Simulation summary

With DFT (r2SCAN), we obtain for CaRhZn2 (Pnma) a magnetic moment per atom of 0.0 Bohr magnetons per atom.

With r2SCAN+D4, we obtain for Y4As3 (I-43d) a cell volume per atom of 23 Å^3/atom.

With hybrid DFT (HSE06), we obtain for Zn2AlO2N (Cmc21) an E_form of -1.6 eV/atom.

Calculations on Sn2SeS (Pmn21) with the study of doping limits (r2SCAN+rVV10, against HSE06's band edges) yield a p-type doping limit above the VBM of -0.42 eV and an n-type Fermi-level pinning position below the conduction band edge of -0.01 eV.

With DFT (r2SCAN), we obtain for Pb15Zr16RuO48 (P1) an E_form of -2.7 eV/atom.

Calculations on neon at an interstitial site in Cu2HgSnS4 (I-42m) with the study of a defect (r2SCAN, against HSE06's band edges) yield a ΔHf of the defect at EF = E_VBM + Eg/2 in its most favorable growth limit of 1.52 eV and an interstitial formation energy at mid-gap (elemental reference) of 1.52 eV.

With DFT (r2SCAN), we obtain for Fe in dilute solid solution in Y20FeSi11 (Amm2) a solution energy E_sol of the solute of 0.76 eV, an E_sol(dopant) at the solubility limit of 0.78 eV, a dopant relaxation volume of 0.2 Å³ and a binding energy of the impurity-vacancy pair of 0.04 eV.

Calculations on the HgZn3Se4 (100) surface (P-43m) with DFT (LDA) yield a surface energy of 0.6 J m⁻².